{"compound": "LaCoSi", "space_group": "No. 109", "method": "DFT-HSE06", "remark": "without LO-TO splitting", "highest optical phonon frequency at Γ [cm-1]": 317}
{"compound": "PtPd2Cd", "space_group": "P4/mmm", "method": "DFT (LDA)", "remark": "without LO-TO splitting", "highest optical phonon frequency at Γ [cm-1]": 214}